First-principles data

- ScHf$_{4}$TaGe$_{4}$ (space group P4/m, #83): r2SCAN meta-GGA V/N 18.4 Å³/atom